gas-phase reaction SnMe3(OSiH3) → SnMe3 + OSiH3 / ωB97M(2)//PBE0-D3(BJ) (remark: not checked against measurements) / bond dissociation enthalpy at 298 K 433.9 kJ/mol
gas-phase reaction SnMeF3 → SnF3 + Me / ωB97M-V//PBE0-D3(BJ) / bond dissociation enthalpy at 298 K 300.0 kJ/mol / Gibbs energy of reaction at 298 K and 1 bar 255 kJ/mol / Gibbs energy of reaction at 500 K and 1 bar 222 kJ/mol / Gibbs energy of reaction at 700 K and 1 bar 190 kJ/mol
gas-phase reaction SnMe2(OH)2 → SnMe(OH)2 + Me / ωB97M-V//PBE0-D3(BJ) / bond dissociation enthalpy at 298 K 285.8 kJ/mol / Gibbs energy of reaction at 298 K and 1 bar 238 kJ/mol / Gibbs energy of reaction at 500 K and 1 bar 205 kJ/mol / Gibbs energy of reaction at 700 K and 1 bar 172 kJ/mol
gas-phase reaction SiMe(OMe)3 → SiMe(OMe)2 + OMe / ωB97M(2)//PBE0-D3(BJ) (remark: not checked against measurements) / bond dissociation enthalpy at 298 K 513.0 kJ/mol
gas-phase reaction NbEtCl4 → NbCl4 + Et / ωB97M(2)//PBE0-D3(BJ) (remark: not checked against measurements) / bond dissociation enthalpy at 298 K 161.1 kJ/mol
gas-phase reaction Sn(dmap)2 → Sn(dmap) + dmap, dmap: 1-dimethylamino-2-propoxo / ωB97M-V//PBE0-D3(BJ) (remark: not checked against measurements) / bond dissociation enthalpy at 298 K 399.4 kJ/mol / Gibbs energy of reaction at 298 K and 1 bar 331 kJ/mol / Gibbs energy of reaction at 500 K and 1 bar 283 kJ/mol / Gibbs energy of reaction at 700 K and 1 bar 235 kJ/mol
gas-phase reaction Sn(allyl)Me3 → SnMe3 + allyl / ωB97M-V//PBE0-D3(BJ) (remark: not checked against measurements) / bond dissociation enthalpy at 298 K 228.4 kJ/mol / Gibbs energy of reaction at 298 K and 1 bar 180 kJ/mol / Gibbs energy of reaction at 500 K and 1 bar 146 kJ/mol / Gibbs energy of reaction at 700 K and 1 bar 111 kJ/mol
gas-phase reaction Ag(iPr-amd) → Ag + iPr-amd, iPr-amd: N,N'-diisopropylacetamidinato / ωB97M-V//PBE0-D3(BJ) (remark: not checked against measurements) / bond dissociation enthalpy at 298 K 208.4 kJ/mol / Gibbs energy of reaction at 298 K and 1 bar 169 kJ/mol / Gibbs energy of reaction at 500 K and 1 bar 140 kJ/mol / Gibbs energy of reaction at 700 K and 1 bar 112 kJ/mol
gas-phase reaction TaF4Br → TaF3Br + F / ωB97M(2)//PBE0-D3(BJ) / bond dissociation enthalpy at 298 K 565.8 kJ/mol
gas-phase reaction Mg(acac)2(CO) → Mg(acac)2 + CO, acac: acetylacetonato / PBE0-D3(BJ) (remark: not checked against measurements; a ligand is only loosely held) / bond dissociation enthalpy at 298 K 9.4 kJ/mol / reaction entropy at 298 K and 1 bar 110 J/(mol K)
gas-phase reaction W(CO)5(SMe2) → W(CO)5 + Me2S / CCSD(T)//PBE0-D3(BJ) / bond dissociation enthalpy at 298 K 158.5 kJ/mol
gas-phase reaction CuCl → Cu + Cl / r2SCAN-D4//PBE0-D3(BJ) / bond dissociation enthalpy at 298 K 372.9 kJ/mol
gas-phase reaction Zr(nPr)(OMe)3 → Zr(OMe)3 + nPr / PBE0-D3(BJ) (remark: not checked against measurements) / bond dissociation enthalpy at 298 K 266.9 kJ/mol / reaction entropy at 298 K and 1 bar 193 J/(mol K)
the gas-phase reaction COF2 → COF + F / CCSD(T)//PBE0-D3(BJ) / bond dissociation enthalpy at 298 K 502.9 kJ/mol
the gas-phase reaction Pt(CO)3(PMe3) → Pt(CO)3 + PMe3 / ωB97M-V//PBE0-D3(BJ) (remark: not checked against measurements) / bond dissociation enthalpy at 298 K 106.9 kJ/mol / Gibbs energy of reaction at 298 K and 1 bar 58 kJ/mol / Gibbs energy of reaction at 500 K and 1 bar 22 kJ/mol / Gibbs energy of reaction at 700 K and 1 bar -14 kJ/mol
gas-phase reaction WCl5(NMe2) → WCl5 + NMe2 / ωB97M-V//PBE0-D3(BJ) (remark: not checked against measurements; unsure, as CCSD(T) disagrees; spin-orbit coupling is treated only roughly) / bond dissociation enthalpy at 298 K 180.9 kJ/mol / Gibbs energy of reaction at 298 K and 1 bar 126 kJ/mol / Gibbs energy of reaction at 500 K and 1 bar 89 kJ/mol / Gibbs energy of reaction at 700 K and 1 bar 53 kJ/mol
gas-phase reaction Te(nPr)Cl → TeCl + nPr / ωB97M-V//PBE0-D3(BJ) (remark: spin-orbit coupling is treated only roughly) / bond dissociation enthalpy at 298 K 213.8 kJ/mol / Gibbs energy of reaction at 298 K and 1 bar 164 kJ/mol / Gibbs energy of reaction at 500 K and 1 bar 129 kJ/mol / Gibbs energy of reaction at 700 K and 1 bar 94 kJ/mol
gas-phase reaction Mn(nacnac)2 → Mn(nacnac) + nacnac, nacnac: N,N'-dimethyl-2,4-pentanediiminato / ωB97M(2)//PBE0-D3(BJ) (remark: not checked against measurements) / bond dissociation enthalpy at 298 K 406.0 kJ/mol
gas-phase reaction Hf(NMe2) → Hf + NMe2 / r2SCAN-D4//PBE0-D3(BJ) (remark: not checked against measurements; spin-orbit coupling is treated only roughly) / bond dissociation enthalpy at 298 K 334.0 kJ/mol
the gas-phase reaction RuCp(SiH3)(CO)2 → Ru(SiH3)(CO)2 + Cp / ωB97M-V//PBE0-D3(BJ) in PySCF (remark: not checked against measurements; unsure, as CCSD(T) disagrees) / bond dissociation enthalpy at 298 K 460.9 kJ/mol
gas-phase reaction VOBr3 → VOBr2 + Br / CCSD(T)//PBE0-D3(BJ) / bond dissociation enthalpy at 298 K 261.6 kJ/mol
gas-phase reaction ScCp2(NCO) → ScCp2 + NCO / CCSD(T)//PBE0-D3(BJ) (remark: not checked against measurements) / bond dissociation enthalpy at 298 K 503.4 kJ/mol
the gas-phase reaction TaCl4(OiPr) → TaCl4 + OiPr / PBE0-D3(BJ) (remark: not checked against measurements) / bond dissociation enthalpy at 298 K 386.9 kJ/mol / reaction entropy at 298 K and 1 bar 183 J/(mol K)
gas-phase reaction SeMe(NEtMe) → SeMe + NEtMe / ωB97M(2)//PBE0-D3(BJ) (remark: not checked against measurements) / bond dissociation enthalpy at 298 K 209.0 kJ/mol